First-principles data

Formula, Symmetry, System, Method, Remark, Result
monolayer ZrS2 on a polar monolayer of α-In2Se3-type Al2Se3, -, "1×1 on 1×1 cells, the polar layer strained to fit, the polar layer's dipole towards ZrS2, which lies on its fourfold side", optB86b-vdW, "not checked against measurements; rough, as the gap is nearly or fully closed; a negative gap means that bands overlap", theoretical band gap -0.04 eV
the aqueous oxidation of the Si-Si bond of Si(OSiH3)(SiH3)(OH)-SiH3 (a cluster model of silicon with oxygen) by peracetic acid, -, "3 further explicit waters, etchant at 1 mol/L, a second alternative to the lowest path found, one-step oxidation", r2SCAN-D4/SMD//B3LYP-D4, this method missed its lab check, Gibbs energy barrier at 25 °C (largest rise from the reactants or any minimum reached first) 45.0 kJ/mol
TaB2, "P6/mmm, hexagonal", Ga replacing B (Ga_B), PBEsol on r2SCAN geometries, not checked against measurements, solution energy (against bulk Ga and bulk B) 3.91 eV
isolated Ta adatom on W(110) under 3% biaxial tensile strain, -, -, PBEsol, the same calculation in r2SCAN+rVV10 missed its lab check on metal adatoms, adsorption energy from the free atom (negative if bound) -8.200 eV
"molecularly adsorbed 1,3-cyclohexadiene on Ir (100)", -, "1.86 nm² cell, chd: 1,3-cyclohexadiene", rev-vdW-DF2, "not checked against measurements; a forced packing, past saturation", mean adsorption energy per adsorbate (negative if bound) (3.2 per nm²) -2.20 eV; mean adsorption energy per adsorbate (negative if bound) (4.3 per nm²) -1.31 eV
non-crystalline In–Ga–Zn oxide with [In]:[Ga]:[Zn] = 4:1:1, -, "O atom (bonded to 3 In and 1 Zn; 2.52 Å from the defect) at an O vacancy holding one H (charge -1; as H on metal; the missing O was bonded to 4 In; nearest metals In at 1.6 Å, In at 2.0 Å, In at 2.3 Å, In at 2.7 Å and In at 3.8 Å)", LAK on r2SCAN geometries, "such values missed their lab check; a learned potential made the glass; it may ionize in a larger cell; metals trap two of the electrons, and in HSE06 such forms are almost never as stable as charge +1", quadrupole coupling C_Q of ¹⁷O 3.17 MHz
alpha-quartz SiO2, "P3221, trigonal", "P-Sn pair (P_Si–Sn_Si), net spin 0 μB at charge +1 and 1 μB at charge 0", r²SCAN, "one vibration describes it poorly; such barriers missed their lab check, and real ones can be far lower", classical capture barrier from the configuration-coordinate curves (hole capture at charge 0) 0.84 eV; Marcus capture barrier (hole capture at charge 0) 0.59 eV
hydroxylated wurtzite ZnO(0001) with a bridging OH density of 5.6 × 10¹⁴ cm⁻², -, "C atom (in C2H7OSn; bonded to 3 H and Sn; one of 2 alike) of the adsorbed product of the step O-SnMe3* + H2O → O-SnMe2(OH)* + CH4 (earlier: SnMe4 binds at O-H and loses Me as CH4), coverage 0.92 per nm²", r2SCAN ΔSCF on r2SCAN+rVV10 geometries, not checked against measurements; the slab has an unscreened polarization field; the product may have lower forms, core-level C 1s binding-energy shift (relative to C bonded to 3 H and Sn in gaseous SnMe4) -1.62 eV; initial-state part of the C 1s shift (relative to C bonded to 3 H and Sn in gaseous SnMe4) -0.48 eV; final-state (screening) part of the C 1s shift (relative to C bonded to 3 H and Sn in gaseous SnMe4) -1.14 eV
Si3N4 film on the Si(001) substrate, -, "Si atom (bonded to 1 F at 1.65 Å, 1 N at 1.76 Å and 2 Si at 2.35 to 2.42 Å; bonded to the added F; 1.1 Å into the Si from the interface) at an N vacancy with added 2 F (charge +1; 0.2 Å into the Si from the interface) in a stack", PBEsol ΔSCF on HSE06 geometries, atoms' shifts narrowly missed their lab check; one small model of the interface; the frozen core made Si's shifts 12% too large in test molecules, core-level Si 2p binding-energy shift (relative to the mean line inside the Si without the defect) 2.05 eV; initial-state part of the Si 2p shift (relative to the mean line inside the Si without the defect) 1.60 eV; final-state (screening) part of the Si 2p shift (relative to the mean line inside the Si without the defect) 0.45 eV
Cu, "Fm-3m, cubic", "Ni_Cu–F_Cu defect pair, 108-site supercell, 4.33 Å apart, on lattice sites 4.37 Å apart, sharing 1 host neighbour", r²SCAN, -, magnetic moment of Ni 0.00 μB; magnetic moment of F 0.00 μB
La-substituted polar orthorhombic HfO2 with La on 6.25% of cation sites and 1.56% of the O sites vacant to compensate it, -, "(111) film at 0% biaxial strain, one quasi-random Hf30La2O63 cell, uniform polarization reversal with the polar and spacer layers swapping roles", r2SCAN+rVV10, this method missed its lab check; another path to the same state is lower; real films switch at far lower fields, intrinsic coercive field from the path's steepest slope (forward) 15.0 MV/cm; intrinsic coercive field from the path's steepest slope (backward) 7.7 MV/cm
clean Si(100)-p(2×2) with buckled dimers, -, "band of the bend of CH bonded to two C and Hf (mixed with the skeletal bend at CH bonded to two C and Hf; the 6th highest in wavenumber of 6 such; 4 modes per cell) at the reacting site after the step HfCp(NMe2)3 → Hf(C5H5)(NMe2)2* + NMe2*, 1.2 nm² cell", PBEsol, "not checked against measurements; the product may have lower forms; rough, from few k-points", "infrared intensity (per cell, summed over both in-plane directions) 230 km/mol"
clean C54 TiSi2(001) surface, -, "surface Ti atom (bonded to 5 Si, and to Br of the adsorbate; 0.1 Å above the adsorbate-free surface's top heavy atom) beside adsorbed atomic Br, coverage 0.64 per nm²", PBEsol ΔSCF on r2SCAN+rVV10 geometries, "its lab check passed, but had no case like this; the thin slab distorts; the surface is metastable, as it has a lower form; includes a rearrangement of the slab; its calibration, in a metal, may not carry over; a bond of the surface opens", "core-level Ti 2p3/2 binding energy (from the Fermi level, calibrated to one measured line) 454.12 eV"
HfZrO4, Pc, "W on Hf's site next to Y on Zr's site, an ordered alloy, in its lowest form at each charge", DD-r2SCAN, not checked against measurements, "lowest principal value of the elastic dipole (positive if it expands the crystal) (charge +1, Fermi level at the valence band top) -1.2 eV; middle principal value of the elastic dipole (positive if it expands the crystal) (charge +1, Fermi level at the valence band top) 2.6 eV; highest principal value of the elastic dipole (positive if it expands the crystal) (charge +1, Fermi level at the valence band top) 7.8 eV"
reaction Ru(dmbd)(CO)3* → Ru(CO)3* + dmbd* on Al-terminated RuAl(100) precovered with 1.2 dmbd per nm², -, "1.61 nm² cell, dmbd: 2,3-dimethylbutadiene", optB88-vdW//rev-vdW-DF2, the same calculation in rev-vdW-DF2 missed its lab check on clean surfaces' barriers, activation barrier from the adsorbed reactant 0.67 eV
amorphous ternary oxide containing indium and zinc in a mole ratio of 1 to 1, -, "O atom (bonded to 3 In and 1 Zn; 3.81 Å from the defect) at an O vacancy (charge +2; the missing O was bonded to 2 In and 2 Zn; nearest metals Zn at 2.1 Å, Zn at 2.2 Å, In at 2.3 Å, In at 2.8 Å and In at 3.3 Å)", r²SCAN, "not checked against measurements; a learned potential made the glass; without the cell's charged background, about 0.2 eV higher per unit of positive charge; with the core hole its sign may differ", initial-state O 1s binding-energy shift (relative to its element's mean in the defect-free film) 0.06 eV; initial-state O 1s binding-energy shift (relative to the same atom without the defect) 0.41 eV
"adsorbed SiH3CH3 splitting into adsorbed CH3 and adsorbed SiH3 on the Si-terminated (111) facet of NiSi2, precovered with 5.2 CH2CHCH2 nm⁻²", -, 1.15 nm² cell, rev-vdW-DF2, "the layer has a lower arrangement that the search missed; the barrier may be too high, as the path starts above the reactants' lowest state; the layer rearranges into a higher form than its reference, and a lower one may exist; the search may have missed a lower arrangement of the layer", C-Si distance in the transition state (breaking bond) 2.23 Å; magnitude of the transition state's imaginary frequency (rigid slab) 520 cm-1; net Bader charge on the adsorbate in the transition state -0.12 e; zero-point correction to the forward barrier -0.02 eV
Ti2CN, "I41/amd, tetragonal", "Cr replacing Ti (Cr_Ti), an ordered alloy", RPBE on r2SCAN geometries, not checked against measurements, solution energy (against bulk Cr and bulk Ti) 2.40 eV
"hydroxylated α-Al2O3(0001), with 15.3 bridging OH per nm²", -, "reaction O-Zr(NMe2)3* + H2O → O-Zr(NMe2)2(OH)* + HNMe2 (co-reactant's ligand exchange; following O-H* + Zr(NMe2)4 → O-Zr(NMe2)3* + HNMe2; the grafted Zr is bonded to one O and two OH of the surface), 1.37 nm² cell", RPBE//r2SCAN+rVV10, not checked against measurements, "adsorption energy before reaction (negative if bound) -0.15 eV; reaction energy (from the separated reactants to the separated products) -0.93 eV; reaction energy (from the separated reactants to the separated products, at the best site found) -1.23 eV; reaction energy (from the separated reactants to the adsorbed products, before desorption) -0.28 eV; desorption energy of the gaseous product -0.66 eV"
amorphous In-Ga-Zn oxide (In:Ga:Zn = 1:3:2), -, "O atom (bonded to 1 In and 3 Zn; 2.87 Å from the defect) at an O vacancy holding two H (charge +2; as one H on metal and a hydroxyl; the missing O was bonded to 1 Ga and 3 Zn; nearest metals Zn at 1.8 Å, Zn at 1.9 Å, Ga at 2.2 Å, Zn at 2.9 Å and Ga at 3.3 Å)", LAK on r2SCAN geometries, such values missed their lab check; a learned potential made the glass, quadrupole coupling C_Q of ¹⁷O 2.69 MHz
PtAl2, "Fm-3m, cubic", "fluorite-type structure, under a constant hydrostatic pressure of 8 GPa, in shear on (001) along [110], other stresses relaxed, stress and strain counted from the hydrostatic state", r²SCAN, past the first instability in r2SCAN, strain normal to the plane (at 30.5% shear strain) -13.4 %; strain normal to the plane (at 31.5% shear strain) -14.3 %; strain normal to the plane (at 32.4% shear strain) -15.7 %
amorphous ternary oxide containing gallium and zinc in a mole ratio of 2 to 1, -, "Ga atom (bonded to 3 O; to 4 O without the defect; 1.51 Å from the defect) at an O vacancy (charge 0; the missing O was bonded to 2 Ga and 1 Zn; nearest metals Ga at 1.5 Å, Ga at 1.6 Å, Zn at 1.6 Å, Zn at 3.7 Å and Ga at 3.8 Å)", LAK on r2SCAN geometries, "such values missed their lab check; a learned potential made the glass; the sign means little, as η is near 1", quadrupole coupling C_Q of ⁷¹Ga -5.1 MHz
"beryllium and tin co-doped GaN, hexagonal BN-like polymorph with planarity enforced, 4.17% and 4.17% of cation sites respectively", -, "stress-free, one quasi-random Ga44Be2Sn2N48 cell", HSE06 on r2SCAN+rVV10 geometries, not checked against measurements, highest filled level relative to the wurtzite phase's (aligned at the anions) 0.47 eV; lowest empty level relative to the wurtzite phase's (aligned at the anions) 0.01 eV
AlAs, "F-43m, cubic", "under a constant hydrostatic pressure of 4 GPa, in shear on (111) along [11-2], other stresses relaxed, stress and strain counted from the hydrostatic state", r²SCAN, -, distance between the Al-As neighbours that the load stretches most (at 38.5% shear strain) 2.478 Å; distance between the Al-As neighbours that the load stretches most (at 42% shear strain) 2.486 Å; distance between the Al-As neighbours that the load stretches most (at 45.5% shear strain) 2.493 Å